{"compound": "(100) facet of δ-ZnCl2", "system": "reaction Zn* + 2 Cl* + PEt3(g) → Zn vacancy + ZnCl2(PEt3)(g) at a top Zn atom (originally bonded to 4 Cl), simulation cell with a 1.82 nm² cross-section parallel to the surface", "method": "ωB97M-V//r²SCAN+rVV10", "remark": "not checked against measurements", "net reaction energy per atom removed [eV]": 1.36}
{"compound": "Si (001) (2×1 phase, H-capped elsewhere)", "system": "band of the antisymmetric deformation of SiH3 bonded to Si (4 modes per cell) at the reacting site after the step Si2H6(g) → SiH3* + SiH3* (at the two atoms of one dimer (bare Si and bare Si)), cell covering 2.4 square nanometres", "method": "DFT (PBEsol)", "remark": "not checked against measurements; the product may have lower forms", "integrated IR absorption intensity per cell, polarised along the surface normal [km/mol]": 3.2}
{"compound": "m-zirconium dioxide", "system": "(Sc_Zr + Cl_O) complex, charge +2, at a 3-fold site of O, C1 symmetry, atom: the defect's Cl, with 1 O, 1 Sc and 2 Zr as neighbours", "method": "RPBE at r²SCAN's lattice", "highest local vibrational mode (LVM) frequency with only this atom allowed to move [cm-1]": 325}
{"compound": "HZO (HfZrO4)", "space_group": "Pc", "system": "(H_i + Sc_Hf) complex, polar orthorhombic phase, Hf and Zr in alternate (001) planes, charge +1, spin 1/2, about C1 symmetry, nucleus: O with 2 Zr at 2.04 to 2.14 Å and 1 Hf at 2.15 Å, 2.77 Å from the atom with the most spin", "method": "DD-PBE0 on HSE06 geometries", "¹⁷O Fermi contact term [MHz]": -4.53, "anisotropic part b of the ¹⁷O hyperfine interaction (A∥ = a_iso + 2b) [MHz]": -4.41, "¹⁷O NQCC [MHz]": 2.15, "spin density integrated over the atom's Voronoi cell [electrons]": 0.023}
{"compound": "4H-silicon carbide", "system": "pair made of a vanadium dopant on a Si site and a Cl dopant on a C site, 4H polytype, charge +1, spin 3/2, on the quasi-cubic site of C and the quasi-cubic site of Si, about Cs symmetry, nucleus: Si with 4 C at 1.85 to 1.93 Å, 2.69 Å from the atom with the most spin", "method": "HSE06 hybrid DFT", "remark": "the isotropic part lacks core polarization", "weakest principal silicon-29 hyperfine coupling [MHz]": -10.4, "²⁹Si principal hyperfine coupling constant (intermediate in magnitude) [MHz]": -10.9, "²⁹Si principal hyperfine coupling constant of largest magnitude [MHz]": -12.1}
{"compound": "amorphous silicon oxycarbide with 9% C and no H (modelled as Si42C10O64)", "system": "reaction Si-C + H2S → Si-SH + H-C of one molecule with one Si-C bond, at one 1.94 Å bond picked for a low transition state, with the attacked Si bonded to 3 O and 1 C, and the leaving C to 4 Si at angles of 106°, 110° and 114° to the bond, at the transition state", "method": "r²SCAN+rVV10", "remark": "the glass is a bond-switching model", "net atomic charge on the attacked Si (Bader) [e]": 3.12, "partial charge (Bader) on the leaving C [e]": -2.70, "net Bader charge on the reacting molecule's S [e]": -0.24, "AIM charge on the hydrogen atom being transferred [e]": 0.16}
{"compound": "gaseous Ir((CH3)3CNH)Cl2", "method": "ωB97M-V//ωB97X-D3(BJ)", "remark": "strong spin-orbit coupling is left out", "spin-splitting energy E(S = 1) − E(S = 0) [kJ mol⁻¹]": 25.5}
{"compound": "elementary step CH3* → CH2* + H* over Mo(321) in the presence of 7.2 preadsorbed CH3 species per nm²", "system": "1.11 nm² of surface per periodic cell", "method": "r²SCAN+rVV10//rev-vdW-DF2", "remark": "not checked against measurements; the search may have missed a lower arrangement of the layer", "reaction energy E_rxn, non-interacting separate adsorbates [eV]": -0.55}
{"compound": "elementary step HCHO* ⟶ HCO* + H* on a Ru(0001) surface precovered with 1,5-cyclooctadiene at 1.3 nm⁻²", "system": "1.59 nm² cell, cod: 1,5-cyclooctadiene", "method": "optB88-vdW//rev-vdW-DF2", "remark": "the same calculation in rev-vdW-DF2 missed its lab check on clean surfaces' barriers; the clean surface's cell may differ in width", "ΔE_TS relative to the clean surface (gas-phase reference for both) [eV]": 0.11}
{"compound": "reaction Al(N(CH3)2)(acac)* → Al(N(CH3)2)* + acac* on Al-terminated NiAl(100)", "system": "acac: acetylacetonate", "method": "optB88-vdW//rev-vdW-DF2", "remark": "the same calculation in rev-vdW-DF2 missed its lab check", "energy barrier for the surface reaction from the adsorbed initial state [eV]": 1.09}
{"compound": "hydrogen interstitial (H_i) in the vicinity of the Si(001)–SiO2 interface (structural model 2)", "system": "1.2 Å into the Si from interface 1, bonded to 2 Si at charge +1, bonded to 1 O at charge -1", "method": "TASK", "remark": "one site in one model; shallow levels aren't counted; the H stays a proton, with its electrons on the stack's own atoms", "energetically favored charge state with E_F at the VBM of silicon [e]": 1, "most stable charge state for a Fermi level at the Si conduction-band edge [e]": -1}
{"compound": "amorphous Ga-Zn mixed oxide with a molar Ga-to-Zn ratio of 2:1", "system": "Ga atom (neighbours O at 1.83, 1.85 and 1.86 Å; H at 1.59 Å; nearest metal Ga at 2.87 Å; 1.59 Å from the defect) at an O vacancy holding two H (charge +2; as one H on metal and a hydroxyl; the missing O was bonded to 2 Ga and 1 Zn; nearest metals Ga at 1.7 Å, Zn at 2.0 Å, Ga at 2.5 Å, Zn at 2.9 Å and Ga at 3.1 Å)", "method": "r²SCAN ΔSCF", "remark": "not checked against measurements; a learned potential made the glass; includes a lasting rearrangement of the glass; without the cell's charged background, about 0.2 eV higher per unit of positive charge", "Ga 2p binding energy relative to the average for gallium in the defect-free film [eV]": -0.08}